hexagonal MoSi2 by HSE → calculated energy band gap 0.57 eV
MnBiSbTe4, sheet by GGA-PBEsol → calculated energy band gap 0.31 eV
IrLaSi3 in I4mm, -2.25% (110) biaxial strain by LDA (VWN) → calculated energy band gap 0.00 eV; vs measured: unstrained IrLaSi3 (I4mm): band gap = 0 eV (a metal, no gap)
MgCl2 in P42/mnm by HSE06@PBE → calculated energy band gap 5.96 eV; vs measured: MgCl2 (R-3m): band gap = 9.2 eV
Mg6S4TeSe in P3, -3.6% biaxial strain in the (0001) plane by mBJ → calculated energy band gap 3.91 eV
Al3NSb2 in I-4m2, fixed Al3NAs2 cell by GGA-PBE → calculated energy band gap 0.00 eV
beta-F2Pb by HSE06+SOC → calculated energy band gap 5.36 eV; vs measured: band gap = 5.0 eV (cubic)
BiBr8Ta in P2/m by HSE06@PBE → calculated energy band gap 1.50 eV
RuCuGa4 in Pmmm, +0.75% biaxial strain in the (001) plane by DFT-LDA → calculated energy band gap 0.00 eV
Co5F5NaO3 in Cm, +1.5% uniaxial strain parallel to [010] by GGA-PBE (remark: not the ground state; doubtful: the gap is so narrow that the bands may be crossed or inverted) → calculated energy band gap 0.04 eV
HfMo2 in Fd-3m by revPBE → calculated energy band gap 0.00 eV; vs measured: HfMo2 (hP24 (Ni2Mn type), P63/mmc): band gap = 0 eV (a metal, no gap)
CsNaSe in F-43m by GGA-PBEsol → calculated energy band gap 1.55 eV